r2SCAN+rVV10 predicts that HfBr4 adsorbed at the a-Si3N4 surface with 4.3 nm⁻² NH2 and 4.3 nm⁻² NH (molecular adsorption, coverage 0.86 nm⁻²) (remark: one small patch, and a learned potential made the glass; the surface is metastable, as it has a lower form; at best metastable, as a reacted form is lower in r2SCAN+rVV10) has a minimum Hf-N distance between adsorbate Hf and surface N of 2.32 angstrom, a shortest donor-H-to-acceptor distance in N-H···Br hydrogen bonds from the surface of 2.51 angstrom and a largest change in Br–Hf bond distance upon adsorption of 0.169 angstrom.

rev-vdW-DF2 predicts that the Hf(NH)I3 adsorbate on the Hf/N-terminated HfN(100) facet (remark: the program warned about an electronic state) has a nearest surface N distance from adsorbate Hf of 2.13 angstrom, a shortest hafnium-hafnium bond from adsorbate to surface of 3.07 angstrom, a nearest surface Hf distance from adsorbate I of 2.99 angstrom, a nearest surface Hf distance from adsorbate N of 2.12 angstrom, a longest hafnium-iodine bond length in the adsorbate of 3.00 angstrom and a Hf–N bond length in the adsorbate of 1.98 angstrom.

vdW-DF2 predicts that Hf(OEt)4 adsorbed on TiN(111), with a full layer of NH in the places of the next N (coverage 0.68 per nm², intact) (remark: an idealized termination) has a minimum Hf-N distance between adsorbate Hf and surface N of 2.23 angstrom.